Computed values

crystal	functional	remark	result
MoF5 adsorbed on Mo(110)	rev-vdW-DF2	some starts fell apart, so it may be short-lived	shortest bond between an Mo atom of the adsorbate and an Mo atom of the surface 2.65 Å; shortest F–Mo bond length between adsorbate and surface 2.13 Å; longest Mo–F bond in the adsorbed species 2.04 Å
Mo(NH2)Cl adsorbed on Mo/N-terminated β-Mo2N(001)	rev-vdW-DF2	the program warned about an electronic state	shortest bond between an Mo atom of the adsorbate and an Mo atom of the surface 2.28 Å; shortest Cl–Mo bond length between adsorbate and surface 2.52 Å; shortest N–Mo bond length between adsorbate and surface 2.16 Å; d_Mo–Cl of the adsorbed species 2.40 Å; d_Mo–N of the adsorbed species 2.09 Å; longest N–H bond in the adsorbed species 1.03 Å
MoF2 on Si-terminated Mo3Si(110)	rev-vdW-DF2	-	shortest bond between an Mo atom of the adsorbate and an Mo atom of the surface 2.50 Å; shortest Mo–Si bond length between adsorbate and surface 2.51 Å; d_Mo–F of the adsorbed species 1.90 Å